{"formula": "Sb4TeSe3Br4", "sg": "P3m1", "xc": "DFT (LDA)", "electron band mass [m₀]": 0.54}
{"formula": "In2GaTeSe2", "sg": "Cm", "xc": "SG4", "electron band mass [m₀]": 0.10}
{"formula": "Ag4TeSeS6", "sg": "P1", "xc": "MS1", "electron band mass [m₀]": 0.51}
{"formula": "RbCl2F", "sg": "Cm", "xc": "HISS", "electron band mass [m₀]": 1.08}
{"formula": "Mg5STe4", "sg": "I-4m2", "xc": "DFT-PBEsol", "electron band mass [m₀]": 0.20}
{"formula": "Cs4TeSe5", "sg": "Cm", "xc": "DFT-r2SCAN", "electron band mass [m₀]": 0.53}
{"formula": "GeSbSe", "sg": "C2/m", "xc": "r2SCAN+rVV10", "remark": "doubtful: the gap is so narrow that the bands may be inverted", "electron band mass [m₀]": 0.47}
{"formula": "ZrAg₃KSe₄", "sg": "P4̄3m", "xc": "DFT-PBEsol", "electron band mass [m₀]": 0.26}
{"formula": "Ba3CaPd2O6", "sg": "C2", "xc": "vdW-DF-cx", "electron band mass [m₀]": 0.76}
{"formula": "ordered W₀.₅Mo₀.₅SeTe", "sg": "Cm", "case": "2D sheet, 1 layer", "xc": "r2SCAN-L", "electron band mass [m₀]": 0.52}
{"formula": "InAl4P2As3", "sg": "Cm", "xc": "HISS", "electron band mass [m₀]": 0.31}
{"formula": "Ge₅C₃", "sg": "I4̄2m", "xc": "GFN1-xTB (tight binding)", "electron band mass [m₀]": 0.14}